Simulation summary

Task: estimate the DFT (r2SCAN) result for monoclinic zirconia (threefold O site).
Answer: shortest O–O distance from this O site 2.55 Å, spring constant for stretching between oxygen and the closest other oxygen atom 4.5 eV/Å², oxygen–oxygen separation (2nd closest oxygen atom) 2.59 Å and O–O bond-stretching force constant k (2nd closest O atom) 4.3 eV/Å²

Q: What does hybrid DFT (HSE06) give for magnesium plumbide in Pnma, no. 62 (r2SCAN structure, axes b < a < c)?
A: The average Fermi velocity is 8.02 ×10⁵ m/s.

Q: What does optB88-vdW//r2SCAN+rVV10 give for an inhibitor layer of acetic acid (bound by AcOH + OH* → C2H3O2* + H2O) on amorphous MoO3 surface bearing 4.1 OH groups per square nanometer, a model of the native oxide on Mo metal (1.46 nm² cell) (remark: r2SCAN+rVV10 missed its lab check on layers' densities and losses; one patch of a glass that a learned potential made; the full layer is unfavourable at 200 °C and 100 Pa)?
A: The θ_sat, until sites run out or further molecules gain over 0.6 eV less than the first is 3.4 molecules per nm².

Q: What does DFT (LDA) give for vacancy-compensated Sc-doped Pca2₁ HfO2, Sc on 6.25% of cation sites and vacancies on 1.56% of O sites ((111) film at -3% biaxial strain, one quasi-random Hf30Sc2O63 cell, single domain, axis 1 the long one and 3 along the polarization as counted from fluorite) (remark: not checked against measurements)?
A: The piezoelectric stress coefficient e33 is -2.02 C/m², the piezoelectric stress coefficient e31 is -0.63 C/m², the piezoelectric stress coefficient e32 is -1.51 C/m², the piezoelectric stress coefficient e15 is -0.01 C/m² and the piezoelectric stress coefficient e24 is 0.78 C/m².

Task: estimate the DFT (r2SCAN) result for F occupying the oxygen site in amorphous 5:1:3 In-Ga-Zn oxide (at an O site originally bonded to Ga at 1.79 Å, Zn at 1.88 Å, In at 2.10 Å, Fermi level at the conduction band minimum, against ½F2 and ½O2) (remark: a learned potential made the glass; not checked against measurements; one site in one model).
Answer: charged-state formation energy (q = +1) -1.51 eV

Q: What does HSE06 ΔSCF give for a Si atom (bonded to 4 O at 1.59 to 1.66 Å; 0.4 Å into the amorphous SiO2 from the interface) in a stack of amorphous-SiO2/β-Ga2O3(-201) stack (remark: atoms' shifts narrowly missed their lab check; one small model of the interface; the frozen core made Si's shifts 12% too large in test molecules)?
A: The Si 2p chemical shift from the average binding energy in the bulk-like region of the amorphous SiO2 is -0.48 eV.

Task: estimate the LC-ωPBE-D3(BJ)/SMD//B3LYP-D4 result for Si–N bond cleavage by HF together with H3O⁺ in the silicon nitride cluster model Si(NHSiH3)2F-NHSiH3 in aqueous solution (3 further explicit waters, etchant at 1 mol/L, its parts already together, associative path) (remark: this method missed its lab check).
Answer: relative free energy of the product complex (PC) at 25 °C, with the sum of the isolated reactants set to zero -69.6 kJ/mol

Task: estimate the TASK on r2SCAN geometries result for GaAs:Sn (F-43m, N_Sn = 8.1×10²⁰ cm⁻³, 3.7% of Ga sites) (periodic array of neutral dopants, at the undoped r2SCAN lattice, no spin-orbit coupling) (remark: the same calculation in HSE06 missed its lab check).
Answer: computed shift in bandgap energy from the undoped to the doped crystal (host-like band edges) -0.094 eV

Q: What does hybrid DFT (HSE06) give for oxygen vacancy in amorphous gallium–zinc oxide (Ga:Zn atomic ratio 1:5) (150-atom sample no. 6, Fermi level at the conduction band minimum, against ½O2) (remark: a learned potential made the glass; not checked against measurements; corrected for the glass's own relaxation)?
A: The E_form (q = +2, most stable site) is 2.61 eV.

Q: What does rev-vdW-DF2 give for Rh(cyclo-C(CH2)CHCHCHCH)* → Rh* + cyclo-C(CH2)CHCHCHCH* on Rh(211) (remark: this method missed its lab check)?
A: The activation energy from the adsorbed reactant is 0.48 eV.

Task: estimate the rev-vdW-DF2 result for a stack of α-In2Se3-type Ga2Se3 (fourfold side up), α-In2Se3-type Ga2Se3 (fourfold side up) and α-In2Se3-type Ga2Se3 (fourfold side down) (bottom to top) in AcBbA BaCcB CaAbC stacking (sites lettered from the bottom, anions in capitals) (remark: not checked against measurements; rough, as the gap is nearly or fully closed).
Answer: VB edge position relative to E_vac on the upper side -5.509 eV and E_CBM − E_vac (top side) -5.535 eV

Q: What does ωB97X-D3(BJ) give for gaseous ScCl3(NCMe)⁺ (doublet, cation of: (acetonitrile)trichloroscandium)?
A: The shortest centre–ligand Sc–Cl bond distance is 2.218 Å, the longest Sc(center)–Cl(ligand) distance is 2.371 Å, the scandium–nitrogen distance is 2.186 Å, the Cl-Sc-Cl bond angle (min.) is 67 degrees, the maximum Cl–Sc–Cl valence angle is 122 degrees and the θ_min(Cl–Sc–N) is 111 degrees.

Q: What does PBEsol (partly with r2SCAN force constants) + T-matrix and Boltzmann transport give for La on Al's site in α-Al2O3 in R-3c (neutral, La relaxed off the site, 1e20 defects/cm³, averaged over directions) (remark: the same calculation in r2SCAN missed its lab check; may not be converged in the phonon mesh)?
A: The κL (300 K, defect mass perturbation only) is 27.2 W/m-K and the LTC at 300 K with the defect modelled solely by changes in interatomic force constants is 30.1 W/m-K.

Task: estimate the PBE0-D3(BJ) on r2SCAN+rVV10 geometries result for the reaction Hf-O + H2 → Hf-H + H-O of one molecule with one Hf-O bond in HfO2 in non-crystalline form (at one 2.35 Å bond picked for a low transition state, with the attacked Hf bonded to 6 O, and the leaving O to 3 Hf at angles of 101° and 139° to the bond) (remark: barely checked against measurements; a learned potential made the glass; probably about 0.2 eV too low, to judge by coupled cluster on molecules; the search is unsure in glasses with a metal).
Answer: ETS (vs. free gas + empty glass) 0.75 eV and activation energy relative to the molecule's lowest-energy state next to the bond 0.35 eV

Task: estimate the hybrid DFT (HSE06) result for an In-for-C substitution (InC) in 3C-silicon carbide in F-43m, no. 216 (charge +2, 3 unpaired electrons) (remark: its small supercell probably lowers the symmetry; from a small supercell, whose images affect the defect strongly).
Answer: In self-force constant (same in all directions) 16.9 eV/Å²

Task: estimate the DFT (r2SCAN) result for a C-for-Si substitution (CSi) in β-silicon nitride in P6_3/m, no. 176 (charge -2, C1 symmetry, local vibrational mode: the highest of 2 found about its light atoms, mainly a stretch of N-C, in a phonon gap) (remark: its lab check passed, but had no case like this; the defect has a further local mode, which wasn't calculated).
Answer: ¹²C→¹³C isotope shift of the harmonic frequency for the defect's C atom -4.0 cm⁻¹ and isotopic shift in harmonic frequency on replacing ¹⁴N with ¹⁵N at a site 1.53 Å from the defect's C -8.5 cm⁻¹

Q: What does HSE06 ΔSCF on r2SCAN geometries give for an In atom (with a share of the trapped electrons; neighbours O at 2.05, 2.20, 2.30 and 2.50 Å; nearest metal In at 2.90 Å; 3.86 Å from the defect) at interstitial H (charge -1; as a hydroxyl; nearest metals In at 2.7 Å, In at 2.9 Å, In at 2.9 Å, In at 3.0 Å and In at 3.2 Å) in am-In2O3 (remark: not checked against measurements; a learned potential made the glass; the structure isn't a minimum in HSE06; it may ionize in a larger cell; metals trap two of the electrons, and in HSE06 such forms are almost never as stable as charge +1; includes a lasting rearrangement of the glass; without the cell's charged background, about 0.2 eV higher per unit of positive charge)?
A: The In 3d core-level binding energy shift relative to the In average in the defect-free film is -0.45 eV.

Task: estimate the DFT-PBEsol result for SnP in I4mm (r2SCAN structure).
Answer: a-axis ρ₀λ figure of merit in the constant-mean-free-path approximation 8.94 ×10⁻¹⁶ Ω m², ρλ along the c axis at constant λ 62.9 ×10⁻¹⁶ Ω m² and product of bulk resistivity and electron mean free path ρ0λ (constant λ, conductivity averaged over directions) 12.5 ×10⁻¹⁶ Ω m²

Q: What does DFT (r2SCAN) give for a B-for-As substitution (BAs) in gallium arsenide (charge 0, C3v symmetry, local vibrational mode: the highest of 2, 2-fold degenerate)?
A: The ¹¹B→¹⁰B isotope shift of the harmonic frequency for the defect's B atom is 27.4 cm⁻¹.

Q: What does DFT-PBEsol give for Au1 Ga1 Li2 in F-43m, no. 216 (r2SCAN structure)?
A: The product of bulk resistivity and electron mean free path, ρ₀λ, for constant mean free path is 8.98 ×10⁻¹⁶ Ω m².

Q: What does HISS give for N_O in amorphous In-Ga oxide (In:Ga = 2:1) (at an O site originally bonded to Ga at 1.83 Å, In at 2.03 Å, In at 2.11 Å) (remark: a learned potential made the glass; not checked against measurements, and a related check on crystals missed; one site in one model)?
A: The (+1/-1) thermodynamic transition level below the conduction band edge is 0.81 eV and the (+1/-1) thermodynamic transition level above the valence band edge is 2.68 eV.

Q: What does r2SCAN on HSE06 geometries give for the N–B complex (NO–BSi) in low quartz (silica) (charge -1, spin 1/2, about C1 symmetry, nucleus: Si with 4 O at 1.58 to 1.63 Å, 3.71 Å from the atom with the most spin)?
A: The net spin within the atom's Voronoi cell is 0.002 electrons.

Q: What does r2SCAN+rVV10 give for tetrakis(dimethylamido)hafnium adsorbed on a full inhibitor layer of butyl(dimethylamino)dimethylsilane (bound by SiMe2(nBu)(NMe2) → SiC8H20N* + ½ H2; 2.0 per nm²) on bare tungsten(110) (1.48 nm² cell) (remark: not checked against measurements)?
A: The molecular adsorption energy (negative if bound) is -0.92 eV.

Q: What does DFT (r2SCAN) give for a Ga atom (bonded to 5 O; 3.52 Å from the defect) at interstitial H (charge +1; as a hydroxyl; nearest metals Ga at 2.4 Å, Ga at 2.5 Å, In at 2.7 Å, Ga at 2.8 Å and Ga at 3.0 Å) in amorphous In-Ga-O with In:Ga = 1:5 (remark: such values missed their lab check; a learned potential made the glass)?
A: The ⁷¹Ga quadrupolar coupling constant C_Q is 19.6 MHz and the asymmetry ηQ of the quadrupole coupling tensor is 0.75.